r2SCAN meta-GGA run on ordered Na0.75Li0.25Br (Pm-3m) (remark: doubtful: the cell and its end members may not have kept one structure) finished: formation energy referenced to the Fm-3m phases of NaBr and LiBr = 17.30 meV/atom